Calculated properties

| Formula | Space group | System | Method | Vacuum work function [eV] |
|---|---|---|---|---|
| Ti₃Hf₂Ge₄ (010) surface | P2₁/c | 10.3 Å film | r²SCAN | 3.4 |